DFT results

With scalar-relativistic PBE0, we obtain for the isolated neutral N–Fe diatomic system (lowest-energy electronic solution found, vs. two non-interacting atoms) (remark: not checked against measurements) an interaction energy (0.9 Å apart) of 28.31 eV, an interaction energy (1 Å apart) of 14.51 eV, an interaction energy (1.1 Å apart) of 6.574 eV, an interaction energy (1.2 Å apart) of 2.114 eV, an interaction energy (1.3 Å apart) of -0.258 eV and an interaction energy (1.4 Å apart) of -1.610 eV. With r2SCAN+rVV10, we obtain for a free-standing θ-Al$_{2}$O$_{3}$(001) slab (C2/m) with 6 cation layers (indices based on a 11.8 × 2.9 × 5.6 Å unit cell, -2% in-plane biaxial strain, no adsorbates) (remark: not checked against measurements) an effective coordination number in cation layer 1 (counted from the surface, mean of both faces) of 4.7, an effective coordination number in cation layer 2 (counted from the surface, mean of both faces) of 4.8 and an effective coordination number in cation layer 3 (counted from the surface, mean of both faces) of 4.9.